DFT results

Crystal & Case & Functional & Remark & Bader atomic charge q(Si) in the electronic ground state [e] & Final-state partial charge on Si from Bader analysis, including the charge of the core hole [e] & ΔN_Bader of the adsorbate (core-hole state minus ground state, overestimates charge transfer) \\
\hline
α-cristobalite SiO₂(101) surface with 4.9 single silanol groups per nm² & Si atom (in C2H7O3Si; bonded to 3 O, and to O of the surface) of the adsorbed product of the step O-Si(nPr)(OMe)2* + H2O → O-Si(OH)(OMe)2* + C3H8 (earlier: Si(nPr)(OMe)3 binds at O-H and loses OMe as MeOH), adsorbate coverage of 0.61 per nm² & r²SCAN on r²SCAN+rVV10 geometries & the product may have lower forms & 3.21 & 3.45 & 0.22 \\